First-principles data

Within MACE-MPA-0 (machine-learned potential), TaNb4N5 (R-3m) is found to have a lowest optical phonon at the zone centre (negative if imaginary) of -58.68 cm⁻¹. Within DFT (r2SCAN), FrCu3S2 (P-3m1) is found to have a lowest optical phonon at the zone centre (negative if imaginary) of 50.74 cm⁻¹. Within SevenNet-0 (machine-learned potential), LaGeTaO6 (P42nm) is found to have a lowest optical phonon at the zone centre (negative if imaginary) of 14.65 cm⁻¹. CF4 (C2/c) (at 2 GPa) was studied in HSE06+D3, where its lowest optical phonon at the zone centre (negative if imaginary) equals 56.06 cm⁻¹. Within DFT-PBEsol, MgCu2I4 (I-42m) is found to have a lowest optical phonon at the zone centre (negative if imaginary) of 48.08 cm⁻¹, a mean electronic relative permittivity of 5.117 and a long-wavelength refractive index (mean over directions) of 2.262. Within PET-MAD-S 1.6+D3(BJ) (machine-learned potential), CFN (P4/nmm) is found to have a lowest optical phonon at the zone centre (negative if imaginary) of 52.52 cm⁻¹. Ru3Ga (Pm-3m) was studied in SevenNet-0 (machine-learned potential), where its lowest optical phonon at the zone centre (negative if imaginary) equals -30.58 cm⁻¹. Within PET-OMAD-S (machine-learned potential), Ta5Zr2 (I4/mmm) is found to have a lowest optical phonon at the zone centre (negative if imaginary) of 45.43 cm⁻¹.